formula, case, theory, remark, result
palladium substitution for nickel at the NiSi(001)/Si(001) interface, 1.12×10¹⁴ per cm², HSE06, an idealized interface; the same calculation in r2SCAN failed its lab check, shift of the electron barrier (doped less clean) -0.02 eV
"C49-TiSi2 on Si(001), with segregated Ca", -, r2SCAN with HSE06 band edges, this method failed its lab check, electron barrier 0.11 eV; hole barrier 1.01 eV
Cd solute in Rh at 700 K, -, r2SCAN, -, free energy of segregation to grain boundaries -0.625 eV; segregation energy at the deepest site -0.918 eV; volume added per dissolved atom 4.739 Å³
Co2FeAl(100) (Fm-3m)/InGaN2(100) (Pmc21) [wurtzite (11-20)] junction, -, r2SCAN+rVV10, -, shortest distance across 1.89 Å; interface dipole -0.74 eV
As in place of Si at the interface of WSi2(110) on Si(111), 1.95×10¹⁴ per cm², r2SCAN, the contact is strongly strained; an idealized interface; this method failed its lab check, "energy relative to the main interface site (in place of Si, in the interior of Si) 0.59 eV; energy relative to the main interface site (in place of Si, in the sixth atomic layer of Si) 0.55 eV; energy relative to the main interface site (in place of Si, in the third atomic layer of Si) 0.46 eV; energy relative to the main interface site (in place of Si, in the second atomic layer of Si) 0.00 eV; energy relative to the main interface site (in place of Si, in the first atomic layer of Si) 0.26 eV; energy relative to the main interface site (in place of Si, in the interior of WSi2) 1.51 eV"
In6WO12(11-20) (R-3)/Y6WO12(11-20) (R-3) heterojunction, -, r2SCAN+rVV10 with HSE06 band edges, -, valence offset (film less substrate) -0.34 eV; conduction offset (film less substrate) -1.03 eV
ZrO2(110) (Pca21)/Ag(110) (Fm-3m) junction, -, r2SCAN+rVV10, an idealized interface; this method failed its lab check, inverse interface capacitance with frozen ions 1.5 m²/F; added equivalent oxide thickness with frozen ions 0.5 Å
Ia-3 In2O3(110) on P2/c MgWO4(110), -, r2SCAN+rVV10 with HSE06 band edges, -, valence offset (film less substrate) 0.48 eV; conduction offset (film less substrate) -1.73 eV